Calculated properties

## SrV2O6 (space group P-31m)
PBEsol+DMFT results
max. long-lived d moment (PM state): 0.000 μB
max. d-shell μ_inst: 1.433 μB

## ReWMoNbSe8 (space group Pmm2, #25), (010) in-plane biaxial strain of +1.5%
PBEsol+DMFT results
max. long-lived d moment (PM state): 0.129 μB
max. d-shell μ_inst: 1.771 μB
quasiparticle mass enhancement 1/Z: 1.052